DFT results

With PET-OMAD-S (machine-learned potential), we obtain for Ga2In2PSb3 in R3m a formation enthalpy of -0.07 eV per atom. With MACE-MPA-0 (machine-learned potential), we obtain for Au2CuSn3 in C2/m a formation enthalpy of -0.13 eV per atom. With PBEsol, we obtain for KBiZr2O6 in Amm2 (remark: doubtful: it includes the strain energy of another functional's geometry) a formation enthalpy of -2.67 eV per atom. Calculations on Sn2BiTaO6 in Pmm2 with MACE-MPA-0 (machine-learned potential) (remark: doubtful: it includes the strain energy of another functional's geometry) yield a formation enthalpy of -1.84 eV per atom. With SevenNet-l3i5 (machine-learned potential), we obtain for NbTaK2O6 in R3m a formation enthalpy of -2.56 eV per atom. Calculations on Ni2CoRu in C2/m with PBEsol (remark: doubtful: it includes the strain energy of another functional's geometry) yield a formation enthalpy of 0.14 eV per atom. With PBEsol, we obtain for ordered Ta0.5Nb0.5N in P-6m2 a formation enthalpy of -1.30 eV per atom. Calculations on NbAg3Se4 in Imm2 with PET-OMAD-S (machine-learned potential) yield a formation enthalpy of -0.23 eV per atom. With PBE, we obtain for HfMoN2 in P-6 (remark: doubtful: it includes the strain energy of another functional's geometry) a formation enthalpy of -1.03 eV per atom. With LDA, we obtain for CoP4 in Immm (remark: doubtful: it includes the strain energy of another functional's geometry) a formation enthalpy of -0.05 eV per atom. With PET-MAD-S 1.6 (machine-learned potential), we obtain for PbSi4C4Sn in R3m (remark: doubtful: it includes the strain energy of another functional's geometry) a formation enthalpy of -0.09 eV per atom. Calculations on Ru2PbSrO6 in Pmn21 with PBEsol (remark: doubtful: it includes the strain energy of another functional's geometry) yield a formation enthalpy of -1.48 eV per atom. With r²SCAN, we obtain for ordered W0.5Mo0.5S2 in P-3m1 (remark: doubtful: it includes the strain energy of another functional's geometry) a formation enthalpy of -0.96 eV per atom. With PBE+U, we obtain for GdPtPdAs2 in P4/nmm a formation enthalpy of -0.76 eV per atom. Calculations on SbVAs2I2 in P-6m2 with PBE+D3(BJ) yield a formation enthalpy of -0.09 eV per atom. With rSCAN, we obtain for osbornite (TiN) (remark: doubtful: it includes the strain energy of another functional's geometry) a formation enthalpy of -1.98 eV per atom. Experimentally, it has a formation enthalpy of -80 kcal/mol (298 K).